Crystal	Space group	Functional	Result
NiSn3S6	C2/m	r2SCAN meta-GGA	ΔEf -0.44 eV per atom
AlTlS2	I4/mcm, no. 140	HSE06 hybrid DFT	calculated minimum direct energy gap 1.30 eV